Simulation summary

Calculations on Rb4ZnAs2 (space group R-3m, no. 166) with PET-MAD-S 1.6 (machine-learned potential) yield an isotropic shear modulus μ (Hill approximation) of 6.59 GPa, an E_Hill of 17.20 GPa, an elastic stiffness coefficient c11 of 24.06 GPa, an elastic stiffness coefficient c12 of 9.56 GPa, an elastic stiffness coefficient c13 of 8.10 GPa and an elastic stiffness coefficient c33 of 33.01 GPa. With r2SCAN meta-GGA, we obtain for Mo2Ru (space group I4/mmm, no. 139) a D(E) averaged from about 0.2 eV below to about 0.2 eV above EF of 1.124 states/eV per atom and an avg. Fermi velocity vF of 4.475 10⁵ m/s.